{"formula": "hexagonal Mg2Ge3O8", "sg": "P6_3mc, hexagonal", "xc": "r2SCAN meta-GGA", "mass density [g/cc]": 4.91, "ΔE vs. competing phases [meV/atom]": 55, "atomization energy per atom [eV atom⁻¹]": 5.08}
{"formula": "rhombohedral MgTe (magnesium telluride)", "sg": "R-3m, rhombohedral", "xc": "r2SCAN+rVV10", "mass density [g/cc]": 4.85, "ΔE vs. competing phases [meV/atom]": 24, "atomization energy per atom [eV atom⁻¹]": 3.16, "observed": "MgTe (phase not stated): cohesive energy 132 kcal/mol (four-coordinate structure); MgTe (wurtzite, P63mc): density 3.85 g/cm³"}
{"formula": "trigonal Ag4PbNiO6", "sg": "P312, trigonal", "xc": "r2SCAN+U", "mass density [g/cc]": 7.93, "ΔE vs. competing phases [meV/atom]": 73, "total DOS at the Fermi energy [per eV per atom]": 0.17}
{"formula": "cubic NF3 (nitrogen(III) fluoride)", "sg": "Pa-3, cubic", "xc": "r2SCAN+rVV10", "mass density [g/cc]": 2.16, "atomization energy per atom [eV atom⁻¹]": 2.43}